Computed values

Formula; Case; Theory; q_Bader of the reacting Ru atom at the TS [e]; q_Bader of the reacting O atom at the TS [e]; q_Bader of the reacting C atom at the TS [e]; q_Bader of the reacting H atom at the TS [e]
Ru(0001) with O adatoms occupying one in four hcp hollows in a (2×2) array; reaction RuCp2 → C10H9Ru* + H* (dissociative adsorption), A = 1.01 nm² per surface cell; r2SCAN+rVV10; 0.26; -0.94; -0.28; -0.04